Simulation summary

Task: estimate the DD-RSH-CAM result for sanmartinite (ZnWO4).
Answer: computed DD-RSH-CAM band gap 5.58 eV

Q: What does DD-RSH-CAM give for pyrite-type MgTe2 (space group Pa-3)?
A: The computed DD-RSH-CAM band gap is 2.01 eV.